Formula	Symmetry	System	Functional	Remark	Result
HF on hydroxylated bixbyite In2O3(111) with 3.4 bridging OH per nm²	-	not dissociated, surface concentration 0.56E14 cm-2	rev-vdW-DF2//r2SCAN+rVV10	not checked against measurements; at best metastable, as a reacted form is lower in r2SCAN+rVV10	adsorption energy (negative if bound) -0.93 eV
amorphous indium gallium zinc oxide with an atomic ratio of In:Ga:Zn = 4:2:3	-	In atom (bonded to 6 O; 3.47 Å from the defect) at interstitial H (charge -1; as a hydroxyl; nearest metals In at 2.6 Å, In at 2.8 Å, Zn at 2.8 Å, In at 2.9 Å and Zn at 3.0 Å)	HSE06 on r2SCAN geometries	such values missed their lab check, which had only other elements; a learned potential made the glass; it may ionize in a larger cell; metals trap two of the electrons, and in HSE06 such forms are almost never as stable as charge +1	¹¹⁵In nuclear quadrupole coupling constant (C_Q) -207 MHz
amorphous indium gallium zinc oxide with an atomic ratio of In:Ga:Zn = 4:1:1	-	O atom (bonded to 3 In; 3.69 Å from the defect) at an O vacancy holding one H (charge -1; as H on metal; the missing O was bonded to 3 In and 1 Ga; nearest metals In at 1.6 Å, In at 1.7 Å, In at 2.5 Å, In at 3.3 Å and In at 3.4 Å)	r²SCAN	such values missed their lab check; a learned potential made the glass; it may ionize in a larger cell; metals trap two of the electrons, and in HSE06 such forms are almost never as stable as charge +1	oxygen-17 quadrupolar coupling C_Q 5.77 MHz; quadrupolar asymmetry 0.43
fluorinated (-111) facet of m-HfO2 (θ_F = 18.3 nm⁻²)	-	surface Hf atom (bonded to 4 F and 4 O; 2.2 Å below the adsorbate-free surface's top heavy atom) beside intact adsorbed hexafluoroacetylacetone (enol), coverage = 0.76/nm2	HSE06 ΔSCF on r2SCAN+rVV10 geometries	its lab check passed, but had no case like this; the surface is metastable, as it has a lower form; its calibration, in a metal, may not carry over; a bond of the surface opens; less sure for a transition metal in a compound	Hf 4f7/2 BE (vs. E_vac of the adsorbate-free surface, one-point calibration to experiment) 25.03 eV
intermediate in the aqueous cleavage of the Si-Si bond of SiH2(OH)-SiH2SiH3 (a cluster model of silicon) by water	-	3 further explicit waters, in pure water, direct path with no adduct; at this point: with the bond broken and a new group on the center	ωB97M-V/SMD//B3LYP-D4	-	IAO net charge q(Si) of the central atom 1.38 e; net atomic charge of the leaving Si from IAO population analysis -0.30 e
gaseous Al(iBu)2	-	name: diisobutylaluminium	ωB97M-V//ωB97X-D3(BJ)	-	AIE 5.40 eV
purple plague (AuAl2)	Fm-3m, no. 225	relaxed using the r2SCAN functional	PBEsol + Boltzmann transport with a constant mean free path	the same calculation in r2SCAN missed its lab check	1/(e·abs(mean R_H)) at 295 K 3.29 ×10²² cm⁻³; carrier Hall mobility normalised to a mean free path of 1 nm at 295 K 1.88 cm2/V·s
gas-phase dissociative electron attachment e⁻ + GaMe2(OH) → GaMe2 + OH⁻	-	-	PBE0-D3(BJ)//ωB97X-D3(BJ)	not checked against measurements	minimum energy thermochemically required for the reaction at 0 K 2.93 eV
gaseous TaMe⁺	-	quartet, cation of: methyltantalum	ωB97X-D3(BJ)	-	Hirshfeld charge of the tantalum atom 0.95 e; Hirshfeld charge on the CH₃ ligand 0.05 e; spin population (Hirshfeld) of the tantalum atom 2.94; CH3 spin population (Hirshfeld) 0.07
dimer-reconstructed Si(100)-(2×1) surface with each dimer atom capped by one Br	-	etch step (*Si)2(*SiBr)SiBr + Br2(g) → (*Si)2SiBr2 + *SiBr2 (Br2 breaking the Si-Si dimer bond), 1.18 nm² slab cell	r2SCAN+rVV10	a ligand bridges two atoms, which the equation doesn't show	zero-point vibrational energy correction to the reaction energy, separated reactants to product 0.02 eV
pseudomorphic hafnium on vanadium (100)	-	-	r2SCAN+rVV10	-	ε_∥ relative to fcc (100) at the same atomic volume (+ tensile, − compressive) -5.5 %
clean (110) surface of tungsten	-	reaction Mo(CO)6 → Mo(CO)6* (between the inhibitors) at a full inhibitor layer of (dimethylamino)trimethylsilane (bound by SiMe3(NMe2) → SiC5H14N* + ½ H2; 2.0 per nm²), 1.48 nm² supercell, gas pressure 10 Pa	transition-state theory on rev-vdW-DF2//r2SCAN+rVV10	not checked against measurements; from a constrained structure, not a true saddle; the inhibitors move aside, over an unknown barrier; the top may be a constrained point on the way into the layer; with estimated vibrations	log10(r_net / s⁻¹) per site at 150 °C, competing reactions neglected -0.2; log10(r_net / s⁻¹) per site at 250 °C, competing reactions neglected -0.6; log10(r_net / s⁻¹) per site at 350 °C, competing reactions neglected -0.8